Relaxed structures from a DFT study of an O vacancy in amorphous In-Ga-Zn oxide (In:Ga:Zn = 3:2:1)

They can include metastable forms and reference structures, such as a clean host or a free molecule. Learned potentials proposed many of the starting structures, and made any amorphous part.

A periodic cell (Ga24In36O101Zn12, charge +2), relaxed in r2SCAN:
173
Lattice="12.9878 0 0 0 12.9878 0 0 0 12.9878" pbc="T T T"
O 10.05 11.489 0.081
O 0.695 11.813 0.07
Ga 10.278 0.359 0.406
O 9.273 5.848 0.454
O 9.19 9.003 0.526
O 0.567 2.32 0.728
O 12.263 9.63 0.682
Ga 0.218 8.108 0.88
In 2.71 11.831 0.872
O 2.621 5.869 1.005
In 7.359 1.577 1.106
Ga 3.969 4.552 1.105
O 5.434 0.762 1.2
O 12.064 6.638 1.163
O 7.551 3.659 1.421
O 11.642 4.023 1.382
O 5.416 5.598 1.449
O 6.584 8.028 1.385
In 5.958 10.059 1.625
Ga 12.519 11.253 1.553
O 9.589 1.54 1.734
In 8.612 7.438 1.673
Zn 9.373 10.473 1.775
O 11.698 12.971 1.81
In 2.202 2.017 1.909
O 4.009 10.729 2.049
In 11.918 2.119 2.22
O 7.636 11.193 2.174
O 1.334 8.288 2.301
O 3.586 3.418 2.504
Ga 11.956 5.344 2.61
O 2.896 0.208 2.67
O 10.969 10.626 2.824
O 0.937 10.988 2.782
O 0.721 4.872 3.033
In 2.016 6.506 2.979
Ga 7.36 4.382 3.085
In 5.615 7.061 3.092
In 4.922 0.514 3.181
O 7.634 6.193 3.185
O 0.691 1.757 3.455
O 9.066 8.26 3.514
O 6.981 1.166 3.582
Zn 9.103 1.678 3.602
Zn 10.862 12.363 3.64
O 5.386 9.166 3.656
Ga 0.854 9.364 3.86
Ga 3.876 10.389 3.894
O 3.858 6.33 3.974
O 12.374 8.151 4.113
In 7.497 11.958 4.096
In 1.371 12.675 4.057
O 11.023 2.486 4.175
O 8.539 3.461 4.172
Zn 4.101 4.318 4.162
O 11.003 5.495 4.189
O 5.989 4.198 4.311
O 5.411 11.778 4.302
In 10.665 9.201 4.391
O 2.649 9.027 4.495
O 9.265 12.953 4.522
Ga 8.335 7.13 4.843
O 12.385 12.719 4.777
Ga 10.126 4.008 4.919
Zn 1.123 4.455 4.927
O 4.621 1.431 5.068
O 2.963 11.619 5.059
O 1.278 6.414 5.191
O 6.482 7.476 5.341
In 6.581 2.428 5.422
Zn 12.305 6.771 5.44
Ga 6.177 9.325 5.389
O 7.7 10.31 5.389
In 12.475 1.742 5.524
O 0.344 10.294 5.479
O 2.876 3.75 5.559
O 10.529 10.751 5.737
O 1.534 0.94 5.919
Ga 3.078 1.937 5.86
In 2.984 7.389 5.853
O 8.251 5.611 5.978
O 9.474 8 6.122
Ga 12.078 11.556 6.249
O 0.044 3.635 6.257
Zn 4.64 12.145 6.252
Zn 9.248 0.244 6.475
O 4.965 10.074 6.519
O 8.22 1.887 6.615
In 6.214 5.645 6.605
In 1.992 10.57 6.678
O 10.305 3.673 6.75
O 11.17 0.499 6.857
O 4.158 6.088 6.95
O 5.683 3.583 7.003
In 9.048 9.87 7.007
O 11.484 6.254 7.1
Ga 11.86 4.487 7.377
O 2.579 8.742 7.412
O 5.835 0.073 7.512
In 3.658 4.179 7.644
In 9.408 6.304 7.606
O 3.294 1.972 7.733
O 0.254 11.716 7.727
O 8.787 11.889 7.815
O 3.1 11.97 7.867
In 1.651 0.487 8.035
Ga 8.872 2.95 7.986
Zn 4.396 9.545 8.239
O 0.034 1.768 8.393
O 7.398 9.569 8.419
O 10.637 9.991 8.458
Ga 11.356 0.924 8.619
In 5.252 1.72 8.717
O 8.621 4.638 8.684
O 6.271 6.187 8.731
In 6.78 11.633 8.676
O 2.084 4.264 9.061
O 7.261 2.398 9.22
O 12.159 4.345 9.188
Zn 1.832 8.444 9.22
O 10.078 2.083 9.293
Ga 0.634 3.212 9.348
O 0.227 7.427 9.315
O 9.384 7.534 9.278
Ga 9.737 11.384 9.423
In 11.399 8.384 9.537
O 4.784 3.728 9.563
Ga 12.974 11.38 9.614
O 3.871 8.368 9.719
O 5.054 10.823 9.672
O 11.282 12.425 9.687
In 6.847 4.436 9.844
Ga 5.14 7.067 9.828
O 1.641 10.312 9.784
Ga 8.021 8.624 9.888
In 3.211 11.918 10.105
O 8.075 12.401 10.247
O 1.17 12.876 10.172
O 4.329 0.731 10.368
Zn 0.038 5.879 10.36
O 9.064 10.019 10.754
O 12.237 10.092 10.77
In 8.078 1.492 10.909
In 3.231 4.329 10.851
O 6.465 8.082 10.859
In 11.048 3.042 11.042
O 0.384 2.773 11.112
O 4.224 6.139 11.232
In 4.803 9.629 11.451
O 1.54 5.455 11.641
O 11.142 7.673 11.567
O 9.089 3.261 11.698
O 11.751 4.954 11.726
O 7.002 5.294 11.767
Zn 1.159 10.062 11.769
O 3.162 10.89 11.994
In 0.585 0.808 12.089
O 6.512 2.236 12.113
O 11.397 1.241 12.184
In 10.74 9.632 12.236
In 8.058 11.38 12.165
In 4.591 1.484 12.331
O 1.328 8.17 12.377
Ga 2.763 7.002 12.462
O 6.226 10.635 12.625
O 8.441 0.413 12.704
O 3.656 3.426 12.664
Ga 10.885 6.272 12.675
In 5.883 6.809 12.721
Ga 8.205 4.396 12.837
In 0.38 4.236 12.949
O 4.232 8.149 12.851
O 2.675 0.793 12.976

A periodic cell (Ga24In36O101Zn12, charge +2), relaxed in HSE06:
173
Lattice="12.9878 0 0 0 12.9878 0 0 0 12.9878" pbc="T T T"
O 10.013 11.484 0.09
O 0.709 11.844 0.116
Ga 10.249 0.353 0.415
O 9.273 5.857 0.45
O 9.253 8.959 0.573
O 0.625 2.311 0.717
O 12.293 9.648 0.668
Ga 0.217 8.105 0.885
In 2.732 11.832 0.865
In 7.378 1.601 1.008
O 2.665 5.913 1
Ga 3.975 4.568 1.09
O 12.071 6.622 1.147
O 5.464 0.844 1.237
O 7.549 3.673 1.394
O 11.68 3.97 1.385
O 5.418 5.62 1.424
O 6.603 8.03 1.385
In 5.965 10.052 1.625
Ga 12.519 11.259 1.578
O 9.425 1.431 1.734
In 8.611 7.418 1.7
O 11.673 0.005 1.824
Zn 9.355 10.474 1.768
In 2.26 1.994 1.891
O 4.01 10.706 2.028
In 12.022 2.092 2.234
O 7.622 11.165 2.21
O 1.31 8.267 2.321
O 3.569 3.444 2.483
Ga 11.999 5.321 2.579
O 2.939 0.191 2.667
O 10.961 10.635 2.819
O 0.92 10.987 2.815
O 0.757 4.877 3.019
In 2.041 6.505 2.969
Ga 7.38 4.36 3.082
In 5.611 7.061 3.077
In 4.954 0.52 3.205
O 7.6 6.183 3.202
O 0.761 1.724 3.439
O 9.074 8.212 3.537
Zn 9.055 1.655 3.606
O 5.382 9.153 3.646
O 6.965 1.119 3.739
Zn 10.875 12.362 3.665
Ga 0.858 9.358 3.878
Ga 3.878 10.389 3.877
O 3.871 6.319 3.964
O 11.069 2.426 4.141
O 8.61 3.48 4.125
O 12.362 8.179 4.133
In 7.497 11.953 4.112
In 1.4 12.676 4.056
Zn 4.122 4.306 4.156
O 11.066 5.454 4.162
O 5.999 4.085 4.257
O 5.401 11.752 4.281
In 10.649 9.202 4.371
O 2.661 9.017 4.485
O 9.272 12.933 4.532
O 12.416 12.7 4.793
Ga 10.202 3.962 4.871
Zn 1.14 4.456 4.923
Ga 8.294 7.133 4.874
O 4.588 1.381 5.108
O 2.96 11.607 5.058
O 1.285 6.417 5.181
Zn 12.307 6.765 5.419
O 6.452 7.493 5.356
Ga 6.162 9.34 5.379
O 7.695 10.307 5.388
In 12.479 1.713 5.543
In 6.542 2.405 5.471
O 0.374 10.268 5.514
O 2.887 3.748 5.561
O 10.555 10.72 5.74
O 1.528 0.939 5.934
Ga 3.062 1.943 5.882
In 2.971 7.392 5.851
O 8.19 5.639 6.023
O 9.444 8.001 6.139
O 0.021 3.626 6.218
Ga 12.106 11.517 6.243
Zn 4.648 12.168 6.231
Zn 9.249 0.264 6.472
O 4.983 10.102 6.532
O 8.213 1.907 6.623
O 10.307 3.682 6.719
In 6.185 5.687 6.652
In 2.014 10.582 6.684
O 11.167 0.533 6.855
O 5.656 3.626 6.988
O 4.127 6.092 6.952
In 9.049 9.872 6.998
O 11.467 6.246 7.073
Ga 11.861 4.489 7.355
O 2.589 8.754 7.403
O 5.814 0.087 7.538
In 9.409 6.313 7.602
O 3.282 1.977 7.75
In 3.653 4.182 7.653
O 0.241 11.723 7.738
O 8.783 11.884 7.789
O 3.076 11.978 7.887
In 1.637 0.485 8.041
Ga 8.881 2.98 7.963
Zn 4.398 9.56 8.245
O 0.039 1.768 8.402
O 7.413 9.585 8.427
O 10.618 9.986 8.467
Ga 11.354 0.937 8.615
In 6.773 11.629 8.647
O 8.614 4.65 8.679
In 5.22 1.715 8.754
O 6.233 6.189 8.757
O 2.092 4.238 9.08
O 7.233 2.417 9.203
O 12.183 4.367 9.156
Zn 1.82 8.464 9.203
O 10.079 2.103 9.291
O 0.206 7.452 9.331
O 9.386 7.536 9.278
Ga 0.622 3.215 9.357
Ga 9.724 11.388 9.403
O 4.776 3.737 9.568
In 11.387 8.402 9.555
Ga 12.959 11.392 9.621
O 3.875 8.389 9.724
O 5.053 10.843 9.677
O 11.261 12.437 9.674
In 6.837 4.442 9.832
O 1.622 10.323 9.797
Ga 5.133 7.091 9.86
Ga 8.033 8.634 9.887
In 3.198 11.92 10.111
O 8.06 12.395 10.199
O 1.154 12.879 10.191
Zn 0.041 5.877 10.346
O 4.303 0.731 10.385
In 8.07 1.497 10.849
O 9.066 10.026 10.763
O 12.218 10.116 10.781
In 3.233 4.353 10.856
O 6.475 8.096 10.86
O 0.318 2.75 11.105
In 11.018 3.018 11.069
O 4.196 6.166 11.248
In 4.82 9.663 11.449
O 1.513 5.416 11.65
O 11.138 7.69 11.571
O 9.065 3.26 11.693
O 11.712 4.94 11.717
O 6.992 5.306 11.751
Zn 1.146 10.058 11.772
O 3.166 10.901 11.989
In 0.578 0.798 12.103
O 6.502 2.206 12.064
In 8.052 11.402 12.116
O 11.393 1.246 12.231
In 4.59 1.495 12.335
In 10.739 9.64 12.256
O 1.346 8.171 12.395
Ga 2.798 7.04 12.482
O 8.456 0.419 12.602
O 3.681 3.439 12.648
O 6.25 10.642 12.631
Ga 10.881 6.283 12.664
In 5.9 6.829 12.722
Ga 8.202 4.421 12.822
O 4.273 8.182 12.835
In 0.348 4.191 12.901
O 2.705 0.788 12.983
